Task: estimate the RPBE//r²SCAN+rVV10 result for the etch step *PtCl + *Cl → PtCl2(g) (the Pt is an adatom, and takes Cl from the terrace) on Pt(111) bearing 3.7 terrace Cl per nm² (1.07 nm² cell) (remark: not checked against measurements; its electronic state is in doubt; the open-shell product is less sure).
Answer: reaction energy (to the separated products) 1.31 eV, desorption energy of the gaseous product 1.40 eV and desorption energy of the gaseous product (from its lowest adsorbed form found) 1.78 eV